Calculated properties

At the HSE06 level, the LiGaO2 (001) surface in I41/amd (10.7 Å thick film) shows a CBM depth below vacuum of 3.5 eV.

According to PBE+D3(BJ), As3P in Cm has a ρ_calc of 5.120 g/cm3, a mean NN distance of 2.401 angstrom, an a-axis lattice constant of 10.67 angstrom, a b-axis lattice constant of 3.647 angstrom, a cell parameter along the c axis of 4.264 angstrom and a β (conventional cell) of 90.78 deg.

At the r²SCAN level, KNi2Se2 in I4/mmm shows a DOS within ~0.4 eV of EF of 1.082 states/eV per atom.

At the HSE06 level, PbSn4Te5 in I4/mmm shows a calculated E_gap of 0.4 eV.

At the HSE06 level, a nitrogen-on-oxygen substitution (site 1 of 3) in TiV3O8 in Cmmm (sublattice concentration 1/16) shows a net spin magnetic moment per cell of 5 μB and a maximum atom-resolved spin moment of 0.945 μB.

At the HSEsol level, Li2MnFeV2O8 in C2/m shows a calculated widest gap in the density of states around EF of 2.000 eV, a calculated HOMO-LUMO gap of 2.000 eV and a maximum atom-resolved spin moment of 4.045 μB.

At the PBE level, neutral ruthenium on the rhodium site in Ru3Rh in P-6m2 (Ru-rich limit, 36-atom supercell) shows a defect formation enthalpy ΔHf of -0.1 eV.

Experiment gives SiO2 (amorphous) an ionisation energy of 9.4 eV. At the PBE+D3 level, the (100) surface of SiO2 in I41/amd (3.5 Å film) shows a VBM depth below vacuum of 8.0 eV.